DFT results

DD-RSH-CAM run on HfZrO4 (P-1), H on O's site, an ordered alloy, on the 2i site with 1 Hf + 2 Zr + 1 O neighbours at a mean 2.20 Å finished: shortest H–Zr bond length, q = +1 = 2.13 Å, off-center distance of the H dopant, charge state +1 = 0.05 Å, shortest H–Zr bond length, q = 0 = 2.11 Å, off-center distance of the H dopant, charge state 0 = 0.11 Å, shortest H–Hf bond length, q = -1 = 2.02 Å, off-center distance of the H dopant, charge state -1 = 0.56 Å